First-principles data

Formula & Space group & System & Method & Result & observed \\
\hline
ordered Zr0.5Hf0.5C & P4/mmm & - & DFT-r2SCAN & product of resistivity and electron mean free path in the ab plane 33.20 10⁻¹⁶ Ω m²; ρ0λ along c 29.89 10⁻¹⁶ Ω m²; isotropic Poisson ratio (VRH) 0.195; longitudinal wave velocity of the polycrystalline aggregate 7.101 km s⁻¹; polycrystalline shear wave velocity 4.373 km s⁻¹; elastic-constant Debye temperature TD 614.4 K & - \\
rhodium monotelluride & P63/mmc & - & DFT-PBEsol & product of resistivity and electron mean free path in the ab plane 11.37 10⁻¹⁶ Ω m²; ρ0λ along c 7.958 10⁻¹⁶ Ω m² & - \\
D022 tantalum trialuminide & - & - & DFT-PBEsol & product of resistivity and electron mean free path in the ab plane 56.74 10⁻¹⁶ Ω m²; ρ0λ along c 40.70 10⁻¹⁶ Ω m² & - \\
Ta2GeSi3 & P4mm & - & DFT-PBEsol & product of resistivity and electron mean free path in the ab plane 12.01 10⁻¹⁶ Ω m²; ρ0λ along c 16.51 10⁻¹⁶ Ω m²; isotropic Poisson ratio (VRH) 0.196; longitudinal wave velocity of the polycrystalline aggregate 6.184 km s⁻¹; polycrystalline shear wave velocity 3.803 km s⁻¹; elastic-constant Debye temperature TD 509.3 K & - \\
CuRuW2 & I4/mmm & in the Ta2RuCu lattice & DFT-PBEsol & product of resistivity and electron mean free path in the ab plane 8.603 10⁻¹⁶ Ω m²; ρ0λ along c 10.54 10⁻¹⁶ Ω m² & - \\
Os & P63/mmc & at 3 GPa & DFT-PBEsol & product of resistivity and electron mean free path in the ab plane 6.349 10⁻¹⁶ Ω m²; ρ0λ along c 4.295 10⁻¹⁶ Ω m² & - \\
W & Im-3m & -3% biaxial strain in the (001) plane & DFT-r2SCAN & product of resistivity and electron mean free path in the ab plane 7.763 10⁻¹⁶ Ω m²; ρ0λ along c 7.994 10⁻¹⁶ Ω m²; strain energy per atom 55.62 meV/atom; mean in-plane stress σ∥ (positive = tensile) -20.11 GPa & - \\
NiRu & R-3m & - & DFT-PBE & product of resistivity and electron mean free path in the ab plane 4.453 10⁻¹⁶ Ω m²; ρ0λ along c 4.963 10⁻¹⁶ Ω m² & - \\
WNb2 & P-3m1 & on the lattice of WMo2 & DFT-PBEsol & product of resistivity and electron mean free path in the ab plane 5.556 10⁻¹⁶ Ω m²; ρ0λ along c 5.478 10⁻¹⁶ Ω m² & - \\
Ti2NbCN2 & I4/mmm & - & DFT-r2SCAN & product of resistivity and electron mean free path in the ab plane 6.535 10⁻¹⁶ Ω m²; ρ0λ along c 18.61 10⁻¹⁶ Ω m²; isotropic Poisson ratio (VRH) 0.221; longitudinal wave velocity of the polycrystalline aggregate 9.562 km s⁻¹; polycrystalline shear wave velocity 5.724 km s⁻¹; elastic-constant Debye temperature TD 871.2 K & - \\
ordered Ta0.4Nb0.6 & R-3m & - & DFT-r2SCAN & product of resistivity and electron mean free path in the ab plane 5.606 10⁻¹⁶ Ω m²; ρ0λ along c 6.067 10⁻¹⁶ Ω m²; isotropic Poisson ratio (VRH) 0.374; longitudinal wave velocity of the polycrystalline aggregate 4.647 km s⁻¹; polycrystalline shear wave velocity 2.085 km s⁻¹; elastic-constant Debye temperature TD 267.1 K & Ta0.4Nb0.6 (alloy, Im-3m): Debye temperature = 260 K \\
NbW2 & P-3m1 & - & DFT-PBEsol & product of resistivity and electron mean free path in the ab plane 7.795 10⁻¹⁶ Ω m²; ρ0λ along c 7.926 10⁻¹⁶ Ω m² & - \\
B2 RuAl & Pm-3m & -1% biaxial strain in the (001) plane & DFT-PBEsol & product of resistivity and electron mean free path in the ab plane 5.448 10⁻¹⁶ Ω m²; ρ0λ along c 5.629 10⁻¹⁶ Ω m²; strain energy per atom 2.949 meV/atom; mean in-plane stress σ∥ (positive = tensile) -3.620 GPa & - \\
HfN3NbTa & I4mm & - & DFT-PBEsol & product of resistivity and electron mean free path in the ab plane 4.858 10⁻¹⁶ Ω m²; ρ0λ along c 12.63 10⁻¹⁶ Ω m²; isotropic Poisson ratio (VRH) 0.315; longitudinal wave velocity of the polycrystalline aggregate 6.200 km s⁻¹; polycrystalline shear wave velocity 3.222 km s⁻¹; elastic-constant Debye temperature TD 485.3 K & - \\
C2TaV & P-3m1 & in the MoVC2 lattice & DFT-r2SCAN & product of resistivity and electron mean free path in the ab plane 7.579 10⁻¹⁶ Ω m²; ρ0λ along c 9.051 10⁻¹⁶ Ω m² & - \\
ordered Hf0.5Zr0.5B & P4/mmm & - & DFT-PBEsol & product of resistivity and electron mean free path in the ab plane 7.101 10⁻¹⁶ Ω m²; ρ0λ along c 7.158 10⁻¹⁶ Ω m² & - \\
rock-salt tantalum carbide & - & under biaxial strain of -1.6% in the (001) plane & DFT-PBEsol & product of resistivity and electron mean free path in the ab plane 6.697 10⁻¹⁶ Ω m²; ρ0λ along c 6.886 10⁻¹⁶ Ω m²; strain energy per atom 15.12 meV/atom; mean in-plane stress σ∥ (positive = tensile) -14.74 GPa & - \\
bcc tantalum & - & biaxially strained by +3% in the (001) plane, cell otherwise fixed & optB88-vdW & product of resistivity and electron mean free path in the ab plane 4.506 10⁻¹⁶ Ω m²; ρ0λ along c 4.215 10⁻¹⁶ Ω m²; strain energy per atom 42.10 meV/atom; mean in-plane stress σ∥ (positive = tensile) 11.25 GPa & - \\
α-lanthanum dicarbide & - & - & DFT-r2SCAN & product of resistivity and electron mean free path in the ab plane 14.53 10⁻¹⁶ Ω m²; ρ0λ along c 9.361 10⁻¹⁶ Ω m² & - \\
Mo2PtRh & P4mm & in the Ru2RhPt lattice & DFT-PBEsol & product of resistivity and electron mean free path in the ab plane 6.771 10⁻¹⁶ Ω m²; ρ0λ along c 17.23 10⁻¹⁶ Ω m² & - \\
VMoCSi & P3m1 & - & DFT-r2SCAN & product of resistivity and electron mean free path in the ab plane 10.83 10⁻¹⁶ Ω m²; ρ0λ along c 14.04 10⁻¹⁶ Ω m² & - \\
alpha-MoB2 & P6/mmm & at 16 GPa & DFT-PBEsol & product of resistivity and electron mean free path in the ab plane 5.364 10⁻¹⁶ Ω m²; ρ0λ along c 4.310 10⁻¹⁶ Ω m² & - \\
C2TaTi & R-3m & - & DFT-r2SCAN & product of resistivity and electron mean free path in the ab plane 9.687 10⁻¹⁶ Ω m²; ρ0λ along c 9.207 10⁻¹⁶ Ω m² & - \\
RhRu & P-3m1 & - & DFT-PBE & product of resistivity and electron mean free path in the ab plane 4.431 10⁻¹⁶ Ω m²; ρ0λ along c 6.333 10⁻¹⁶ Ω m² & - \\
hcp lithium & - & +3% uniaxial deformation along [0001], cell otherwise fixed & revPBE+D3(BJ) & product of resistivity and electron mean free path in the ab plane 8.403 10⁻¹⁶ Ω m²; ρ0λ along c 9.996 10⁻¹⁶ Ω m² & - \\
rock-salt niobium carbide & - & under biaxial strain of +1.6% in the (001) plane & DFT-PBEsol & product of resistivity and electron mean free path in the ab plane 7.242 10⁻¹⁶ Ω m²; ρ0λ along c 7.154 10⁻¹⁶ Ω m²; strain energy per atom 12.55 meV/atom; mean in-plane stress σ∥ (positive = tensile) 11.08 GPa & - \\
InAuPdSb & P3m1 & - & DFT-PBEsol & product of resistivity and electron mean free path in the ab plane 12.00 10⁻¹⁶ Ω m²; ρ0λ along c 16.43 10⁻¹⁶ Ω m² & - \\
AlN2Ta & P3m1 & - & r2SCAN+D3(BJ)-ATM & product of resistivity and electron mean free path in the ab plane 16.42 10⁻¹⁶ Ω m²; ρ0λ along c 10.71 10⁻¹⁶ Ω m² & - \\
CMoNbSi & P3m1 & in the WMoCSi lattice & DFT-PBEsol & product of resistivity and electron mean free path in the ab plane 11.15 10⁻¹⁶ Ω m²; ρ0λ along c 9.897 10⁻¹⁶ Ω m² & - \\
lutetium & P63/mmc & - & DFT-PBEsol & product of resistivity and electron mean free path in the ab plane 13.49 10⁻¹⁶ Ω m²; ρ0λ along c 5.811 10⁻¹⁶ Ω m²; isotropic Poisson ratio (VRH) 0.211; longitudinal wave velocity of the polycrystalline aggregate 3.048 km s⁻¹; polycrystalline shear wave velocity 1.845 km s⁻¹; elastic-constant Debye temperature TD 201.1 K & Poisson's ratio = 0.261 (298 K), longitudinal speed of sound = 2.765 km/s (293 K), transverse speed of sound = 1.574 km/s (293 K), Debye temperature = 185 K (from elastic constants, at 0 K) \\
Ga3Zr & I4/mmm & in the TiGa3 lattice & DFT-r2SCAN & product of resistivity and electron mean free path in the ab plane 14.30 10⁻¹⁶ Ω m²; ρ0λ along c 15.28 10⁻¹⁶ Ω m² & - \\
dicalcium nitride & R-3m & under biaxial strain of -0.75% in the (0001) plane & revPBE & product of resistivity and electron mean free path in the ab plane 22.26 10⁻¹⁶ Ω m²; ρ0λ along c 298.6 10⁻¹⁶ Ω m²; strain energy per atom 1.104 meV/atom; mean in-plane stress σ∥ (positive = tensile) -0.998 GPa & - \\